Calculated properties

Task: estimate the r²SCAN ΔSCF on r²SCAN+rVV10 geometries result for a C atom (in C3H9HfO3; bonded to 3 H and O; one of 3 alike) of the adsorbed product of the step O-H* + Hf(OMe)4 → O-Hf(OMe)3* + MeOH on silanol-terminated SiO₂ (α-cristobalite, (101) face) with 4.9 single ≡Si–OH sites per nm² (surface concentration Γ = 0.61 nm⁻²) (remark: its lab check passed, but had no case like this; the product may have lower forms).
Answer: core-level C 1s binding energy (from the vacuum level of the adsorbate-free surface, calibrated to one measured line) 292.01 eV

Q: What does HSE06 ΔSCF on r²SCAN+rVV10 geometries give for a C atom (in C5H13O2Si; bonded to 2 H and 2 C) of the adsorbed product of the step Si-H* + Si(nPr)(OMe)3 → Si-Si(nPr)(OMe)2* + MeOH on H-covered Si(100)-p(2×1) with all dimers doubly occupied (one H per dimer Si) (surface concentration Γ = 0.85 nm⁻²) (remark: its lab check passed, but had no case like this; the product may have lower forms)?
A: The core-level C 1s binding energy (from the vacuum level of the adsorbate-free surface, calibrated to one measured line) is 289.55 eV.